Simulation summary

crystal	symmetry	system	theory	remark	solute–vacancy binding enthalpy at 0 K (positive when the pair is bound) [eV]
Ta₂AlC	P6₃/mmc	rhodium diffusion by exchange with a vacancy, substitutional on the Al site, paired with V_Al	PBEsol on r2SCAN geometries	not checked against measurements; the host rearranges differently round the pair and the lone vacancy	-0.10